compound & space group & case & method & remark & result \\
\hline
GaO$_3$Yb & Pnma & - & MACE-MPA-0 (machine-learned potential) & - & B$_0$ 133 GPa \\
CdMgSi$_4$Y$_6$ & P4/mmm & - & MACE-MPA-0 (machine-learned potential) & - & lowest ω$_{opt}$(Γ) (< 0 if imaginary) -33.29 cm⁻¹ \\
BaSrBi4O8 & Cm & - & HSE06+D3 & doubtful: this method may have relaxed the cell to another structure than the given one & theoretical energy band gap 3.89 eV \\
NbP2 & C2/m & -1% biaxial strain in the (010) plane & r2SCAN & - & volume 15.9 Å³/atom \\